Computed values

We ran HSE06 (partly with r2SCAN force constants) + T-matrix and Boltzmann transport on a vacant In lattice site in wurtzite indium mononitride (charge state -3, free-carrier scattering neglected, directionally averaged) (remark: the same calculation in r2SCAN missed its lab check on dopants that give free carriers; the defect's scattering is probably a little low; a lower structure may have been missed; this charge state may not be the stable one) and found that its lattice thermal conductivity at 300 K for a defect concentration of 1 × 10¹⁷ cm⁻³ is 131 W/(m·K), its lattice thermal conductivity at 300 K for a defect concentration of 1 × 10¹⁸ cm⁻³ is 125 W/(m·K), its 300 K lattice thermal conductivity at a defect density of 1E19 cm-3 is 91.0 W/(m·K) and its 300 K lattice thermal conductivity at a defect density of 1E20 cm-3 is 36.6 W/(m·K).
When antimony substituting for indium (Sb_{In}) in IGZO in R3m, no. 160 (ordered structure, charge state +2, phonon-carrier scattering neglected, directionally averaged) is calculated with HSE06 (partly with r2SCAN force constants) + T-matrix and Boltzmann transport (remark: the same calculation in r2SCAN missed its lab check on dopants that give free carriers; the defect's scattering is probably a little low; the real, disordered material conducts heat much less well), the lattice thermal conductivity at 300 K for a defect concentration of 1 × 10¹⁷ cm⁻³ is 25.4 W/(m·K), the lattice thermal conductivity at 300 K for a defect concentration of 1 × 10¹⁸ cm⁻³ is 25.4 W/(m·K), the 300 K lattice thermal conductivity at a defect density of 1E19 cm-3 is 25.1 W/(m·K), the 300 K lattice thermal conductivity at a defect density of 1E20 cm-3 is 23.0 W/(m·K) and the lattice thermal conductivity κL (300 K, 1e21 defects/cm³) is 15.9 W/(m·K).
When yttrium substituting for indium (Y_{In}) in ZB indium monoarsenide (neutral defects at 1e20 cm⁻³) is calculated with HSE06 (partly with r2SCAN force constants) + T-matrix and Boltzmann transport (remark: the same calculation in r2SCAN missed its lab check), the κL (300 K, defect mass perturbation only) is 26.2 W/(m·K) and the κL (300 K, defect IFC perturbation only) is 15.0 W/(m·K).
When germanium substituting for silicon (Ge_{Si}) in beta-trisilicon tetranitride (defect charge -2, off-center Ge resembling an interstitial next to a vacancy, scattering by free carriers excluded, 1e20 defects per cm³) is calculated with r2SCAN + T-matrix and Boltzmann transport (remark: this method missed its lab check on dopants that give free carriers; the defect's scattering is probably a little low; may not be converged in the phonon mesh; this method makes the pure crystal's conductivity far too high), the κ_lat perpendicular to c at 300 K is 63.8 W/(m·K) and the κL ∥ c at 300 K is 111 W/(m·K).
We ran PBEsol (partly with r2SCAN force constants) + T-matrix and Boltzmann transport on a vacant C lattice site in 3C-carborundum in F-43m, no. 216 (charge state +2, free-carrier scattering neglected) (remark: the same calculation in r2SCAN missed its lab check on dopants that give free carriers; the defect's scattering is probably a little low; may not be converged in the phonon mesh; from a small supercell, whose images affect the defect strongly; a lower structure may have been missed; this charge state may not be the stable one) and found that its lattice thermal conductivity at 300 K for a defect concentration of 1 × 10¹⁷ cm⁻³ is 481 W/(m·K), its lattice thermal conductivity at 300 K for a defect concentration of 1 × 10¹⁸ cm⁻³ is 465 W/(m·K), its 300 K lattice thermal conductivity at a defect density of 1E19 cm-3 is 378 W/(m·K), its 300 K lattice thermal conductivity at a defect density of 1E20 cm-3 is 209 W/(m·K) and its lattice thermal conductivity κL (300 K, 1e21 defects/cm³) is 86.3 W/(m·K).
We ran HSE06 (partly with r2SCAN force constants) + T-matrix and Boltzmann transport on substitutional tungsten (W_{C}) in cubic diamond (carbon) (net charge +1, 1 unpaired e⁻, 1E20 defects/cc, free-carrier scattering omitted) (remark: the same calculation in r2SCAN missed its lab check on dopants that give free carriers; leaves out scattering by the defect's spin or reorientation; rough, as its electronic state depends on the k-points; the force constants are rough) and found that its κL (300 K, defect mass perturbation only) is 524 W/(m·K) and its κL (300 K, defect IFC perturbation only) is 513 W/(m·K).
We ran r2SCAN + T-matrix and Boltzmann transport on Ga on Be's site in wurtzite BeO in P63mc (charge +1, no free-carrier scattering, 1e20 defects/cm³, averaged over directions) (remark: this method missed its lab check on dopants that give free carriers; the defect's scattering is probably a little low) and found that its lattice thermal conductivity κL at 300 K for a boundary mean free path of 20 nm is 44.7 W/(m·K), its lattice thermal conductivity κL at 300 K for a boundary mean free path of 100 nm is 95.5 W/(m·K) and its lattice thermal conductivity κL at 300 K for a boundary mean free path of 1000 nm is 143 W/(m·K).
We ran r2SCAN + T-matrix and Boltzmann transport on bromine substituting for oxygen (Br_{O}) in rock-salt magnesium monoxide (q = +1, n_def = 1 × 10²⁰ cm⁻³, no scattering by free carriers) (remark: this method missed its lab check on dopants that give free carriers; the defect's scattering is probably a little low) and found that its lattice thermal conductivity κL at 300 K for a boundary mean free path of 20 nm is 15.1 W/(m·K), its lattice thermal conductivity κL at 300 K for a boundary mean free path of 100 nm is 22.6 W/(m·K) and its lattice thermal conductivity κL at 300 K for a boundary mean free path of 1000 nm is 30.1 W/(m·K).
When Mg on Zn's site in wurtzite ZnO in P63mc (neutral, 1e20 defects/cm³, averaged over directions) is calculated with r2SCAN + T-matrix and Boltzmann transport (remark: this method missed its lab check), the lattice thermal conductivity κL at 300 K for a boundary mean free path of 20 nm is 10.2 W/(m·K), the lattice thermal conductivity κL at 300 K for a boundary mean free path of 100 nm is 19.8 W/(m·K) and the lattice thermal conductivity κL at 300 K for a boundary mean free path of 1000 nm is 32.5 W/(m·K).
We ran r2SCAN + T-matrix and Boltzmann transport on an interstitial zinc atom (Zn_{i}) in diamond cubic elemental silicon (net charge +1, 1 unpaired e⁻, 1E20 defects/cc, free-carrier scattering omitted) (remark: this method missed its lab check on dopants that give free carriers; leaves out scattering by the defect's spin or reorientation) and found that its lattice thermal conductivity at 300 K with defect scattering from force-constant changes only (defect mass neglected) is 128 W/(m·K).
We ran PBEsol (partly with r2SCAN force constants) + T-matrix and Boltzmann transport on Ge on Al's site in alpha-Al2O3 in R-3c (charge -3, Ge relaxed off the site, no free-carrier scattering, 1e20 defects/cm³, averaged over directions) (remark: the same calculation in r2SCAN missed its lab check on dopants that give free carriers; the defect's scattering is probably a little low; may not be converged in the phonon mesh) and found that its lattice thermal conductivity κL at 300 K for a boundary mean free path of 20 nm is 8.78 W/(m·K), its lattice thermal conductivity κL at 300 K for a boundary mean free path of 100 nm is 12.5 W/(m·K) and its lattice thermal conductivity κL at 300 K for a boundary mean free path of 1000 nm is 17.1 W/(m·K).
When Ti on B's site in cubic BAs in F-43m (neutral, 1 unpaired electron, Ti relaxed off the site, like an interstitial beside a vacancy) is calculated with r2SCAN + T-matrix and Boltzmann transport (remark: this method missed its lab check; leaves out scattering by the defect's spin or reorientation; rough, as its electronic state depends on the k-points), the lattice thermal conductivity at 300 K for a defect concentration of 1 × 10¹⁷ cm⁻³ is 1380 W/(m·K), the lattice thermal conductivity at 300 K for a defect concentration of 1 × 10¹⁸ cm⁻³ is 947 W/(m·K), the 300 K lattice thermal conductivity at a defect density of 1E19 cm-3 is 290 W/(m·K) and the 300 K lattice thermal conductivity at a defect density of 1E20 cm-3 is 81.2 W/(m·K).
We ran PBEsol (partly with r2SCAN force constants) + T-matrix and Boltzmann transport on germanium substituting for phosphorus (Ge_{P}) in 3C-gallium monophosphide (q = -1, n_def = 1 × 10²⁰ cm⁻³, no scattering by free carriers) (remark: the same calculation in r2SCAN missed its lab check on dopants that give free carriers) and found that its κL (300 K, defect mass perturbation only) is 68.1 W/(m·K).
When interstitial Ni in wurtzite AlN in P63mc (charge +2, 2 unpaired electrons, no free-carrier scattering, 1e20 defects/cm³) is calculated with r2SCAN + T-matrix and Boltzmann transport (remark: this method missed its lab check on dopants that give free carriers; the defect's scattering is probably a little low; leaves out scattering by the defect's spin or reorientation), the κ_lat perpendicular to c at 300 K is 158 W/(m·K) and the κL ∥ c at 300 K is 146 W/(m·K).
We ran r2SCAN + T-matrix and Boltzmann transport on substitutional tantalum (Ta_{Ge}) in diamond-cubic germanium (defect conc. 1E20/cm3, q = -1, 2 unpaired e⁻, excl. free-carrier scattering) (remark: this method missed its lab check on dopants that give free carriers; leaves out scattering by the defect's spin or reorientation) and found that its κL (300 K, defect mass perturbation only) is 41.6 W/(m·K) and its κL (300 K, defect IFC perturbation only) is 38.8 W/(m·K).
When Si on N's site in BN in F-43m (charge +2, 3 unpaired electrons, no free-carrier scattering, 1e20 defects/cm³) is calculated with HSE06 (partly with r2SCAN force constants) + T-matrix and Boltzmann transport (remark: the same calculation in r2SCAN missed its lab check on dopants that give free carriers; the defect's scattering is probably a little low; leaves out scattering by the defect's spin or reorientation; from a small supercell, whose images affect the defect strongly), the lattice thermal conductivity κL at 300 K for a boundary mean free path of 20 nm is 55.4 W/(m·K), the lattice thermal conductivity κL at 300 K for a boundary mean free path of 100 nm is 133 W/(m·K) and the lattice thermal conductivity κL at 300 K for a boundary mean free path of 1000 nm is 256 W/(m·K).
We ran HSE06 (partly with r2SCAN force constants) + T-matrix and Boltzmann transport on beryllium substituting for aluminum (Be_{Al}) in zinc-blende aluminum monophosphide (q = -1, n_def = 1 × 10²⁰ cm⁻³, no scattering by free carriers) (remark: the same calculation in r2SCAN missed its lab check on dopants that give free carriers; the defect's scattering is probably a little low) and found that its κL (300 K, defect IFC perturbation only) is 96.7 W/(m·K).
We ran PBEsol (partly with r2SCAN force constants) + T-matrix and Boltzmann transport on Ta on Ga's site in beta-Ga2O3 in C2/m (octahedral Ga site, charge +2, no free-carrier scattering, 1e20 defects/cm³, averaged over directions) (remark: the same calculation in r2SCAN missed its lab check on dopants that give free carriers) and found that its κL (300 K, defect mass perturbation only) is 14.5 W/(m·K).
When Ca on Ga's site in zinc-blende GaAs in F-43m (charge -1, no free-carrier scattering) is calculated with PBEsol (partly with r2SCAN force constants) + T-matrix and Boltzmann transport (remark: the same calculation in r2SCAN missed its lab check on dopants that give free carriers; the defect's scattering is probably a little low; from a small supercell, whose images affect the defect strongly), the lattice thermal conductivity at 300 K for a defect concentration of 1 × 10¹⁷ cm⁻³ is 35.8 W/(m·K), the lattice thermal conductivity at 300 K for a defect concentration of 1 × 10¹⁸ cm⁻³ is 34.5 W/(m·K), the 300 K lattice thermal conductivity at a defect density of 1E19 cm-3 is 28.7 W/(m·K), the 300 K lattice thermal conductivity at a defect density of 1E20 cm-3 is 17.0 W/(m·K) and the lattice thermal conductivity κL (300 K, 1e21 defects/cm³) is 7.04 W/(m·K).
When hydrogen substituting for phosphorus (H_{P}) in ZB indium monophosphide (charge state +2, off-center H, free-carrier scattering neglected, defect concentration 1×10²⁰ cm⁻³) is calculated with HSE06 (partly with r2SCAN force constants) + T-matrix and Boltzmann transport (remark: the same calculation in r2SCAN missed its lab check on dopants that give free carriers; the defect's scattering is probably a little low), the κL (300 K, defect IFC perturbation only) is 15.8 W/(m·K).
We ran r2SCAN + T-matrix and Boltzmann transport on zirconium substituting for gallium (Zr_{Ga}) in wurtzite gallium mononitride in P63mc, no. 186 (q = +1, n_def = 1 × 10²⁰ cm⁻³, no scattering by free carriers) (remark: this method missed its lab check on dopants that give free carriers; the defect's scattering is probably a little low) and found that its κ_lat perpendicular to c at 300 K is 158 W/(m·K) and its κL ∥ c at 300 K is 145 W/(m·K).
We ran PBEsol (partly with r2SCAN force constants) + T-matrix and Boltzmann transport on calcium substituting for tin (Ca_{Sn}) in cassiterite (tin(IV) oxide) (defect charge -2, conc. 1E20 cm-3, w/o free-carrier scattering, directional avg.) (remark: the same calculation in r2SCAN missed its lab check on dopants that give free carriers; the defect's scattering is probably a little low) and found that its κL (300 K, defect IFC perturbation only) is 29.8 W/(m·K).
When Si on Hf's site in monoclinic HfO2 in P21/c (neutral, Si relaxed off the site, 1e20 defects/cm³, averaged over directions) is calculated with r2SCAN + T-matrix and Boltzmann transport (remark: this method missed its lab check; the host's anharmonic force constants fit less well than usual), the lattice thermal conductivity κL at 300 K for a boundary mean free path of 20 nm is 4.37 W/(m·K), the lattice thermal conductivity κL at 300 K for a boundary mean free path of 100 nm is 6.30 W/(m·K) and the lattice thermal conductivity κL at 300 K for a boundary mean free path of 1000 nm is 8.57 W/(m·K).
We ran HSE06 (partly with r2SCAN force constants) + T-matrix and Boltzmann transport on ruthenium substituting for aluminum (Ru_{Al}) in cubic aluminium arsenide (q = +1, n_def = 1 × 10²⁰ cm⁻³, no scattering by free carriers) (remark: the same calculation in r2SCAN missed its lab check on dopants that give free carriers; the defect's scattering is probably a little low) and found that its lattice thermal conductivity κL at 300 K for a boundary mean free path of 20 nm is 7.57 W/(m·K), its lattice thermal conductivity κL at 300 K for a boundary mean free path of 100 nm is 16.7 W/(m·K) and its lattice thermal conductivity κL at 300 K for a boundary mean free path of 1000 nm is 30.6 W/(m·K).
We ran PBEsol (partly with r2SCAN force constants) + T-matrix and Boltzmann transport on nickel substituting for indium (Ni_{In}) in c-diindium trioxide (In position of site symmetry S6, defect charge +1, defect density 1E20/cm³, electron-phonon scattering not included) (remark: the same calculation in r2SCAN missed its lab check on dopants that give free carriers; the defect's scattering is probably a little low; the change in the bonds probably reaches beyond the atoms calculated) and found that its κL (300 K, defect IFC perturbation only) is 12.0 W/(m·K).
We ran HSE06 (partly with r2SCAN force constants) + T-matrix and Boltzmann transport on As on B's site in zinc-blende BP in F-43m (charge +1, 1 unpaired electron, no free-carrier scattering, 1e20 defects/cm³) (remark: the same calculation in r2SCAN missed its lab check on dopants that give free carriers; leaves out scattering by the defect's spin or reorientation; from a small supercell, whose images affect the defect strongly) and found that its lattice thermal conductivity κL at 300 K for a boundary mean free path of 20 nm is 27.1 W/(m·K), its lattice thermal conductivity κL at 300 K for a boundary mean free path of 100 nm is 58.2 W/(m·K) and its lattice thermal conductivity κL at 300 K for a boundary mean free path of 1000 nm is 92.3 W/(m·K).